DFT results

Crystal; Symmetry; expt.; Functional; Result
Sc2Hf4Ta3 intermetallic; P63/mcm; -; PBEsol; "density 12.26 g/cm³; energy above competing phases 121 meV/atom; states at Fermi level 0.58 per eV per atom"
YBiHf2O8 (yttrium bismuth hafnium oxide); Fmm2; -; r2SCAN; "density 9.00 g/cm³; energy above competing phases 47 meV/atom; cohesive energy 6.45 eV/atom"
Hf6NiAlSb (hafnium nickel aluminum antimonide); I4cm; -; r2SCAN; "density 11.78 g/cm³; energy above competing phases 73 meV/atom; cohesive energy 5.83 eV/atom; states at Fermi level 0.97 per eV per atom"
baddeleyite-type hafnium oxide; -; density = 10.3 g/cm³ (monoclinic, powder), cohesive energy = 7.6959 eV per atom (monoclinic, 0 K); r2SCAN; "density 10.10 g/cm³; energy above competing phases -389 meV/atom; cohesive energy 7.82 eV/atom"
B18OsRe5ScTi14; Pm; -; r2SCAN; "density 8.13 g/cm³; energy above competing phases 39 meV/atom; cohesive energy 6.73 eV/atom; states at Fermi level 0.28 per eV per atom"
Hf7SiO16; F-43m; -; r2SCAN; "density 9.85 g/cm³; cohesive energy 7.57 eV/atom"
MnHf3N4 (manganese hafnium nitride); Pm-3m; -; r2SCAN; "density 11.80 g/cm³; energy above competing phases 6 meV/atom; cohesive energy 6.82 eV/atom; states at Fermi level 0.16 per eV per atom"
YHf8Ga3; P4/mmm; -; r2SCAN; "density 11.71 g/cm³; energy above competing phases 153 meV/atom; cohesive energy 5.50 eV/atom; states at Fermi level 0.94 per eV per atom"
Mg2Ru2Si (magnesium ruthenium silicide); C2/c; -; r2SCAN; "density 5.54 g/cm³; energy above competing phases 168 meV/atom; cohesive energy 4.34 eV/atom; states at Fermi level 0.53 per eV per atom"
TaNb6W3 intermetallic; P21/m; -; r2SCAN; "density 12.40 g/cm³; energy above competing phases 30 meV/atom; cohesive energy 7.06 eV/atom; states at Fermi level 0.95 per eV per atom"
CsScHf3Zr8N16; P-3m1; -; r2SCAN; "density 5.17 g/cm³; energy above competing phases 154 meV/atom; cohesive energy 6.65 eV/atom"
Sc4Cu2O (scandium copper oxide); I4/mmm; -; r2SCAN; "density 4.45 g/cm³; energy above competing phases 140 meV/atom; cohesive energy 4.81 eV/atom; states at Fermi level 1.00 per eV per atom"